Calculated properties

Compound  Theory  Remark  E_segr vs the same defect in bulk CuAl₂ (<0 = bound) [eV]
diffusion of the Cu self-interstitial along the (101)[010] symmetric tilt grain boundary in θ-CuAl2  PBEsol  not checked against measurements; a lower structure of the clean boundary exists  -0.79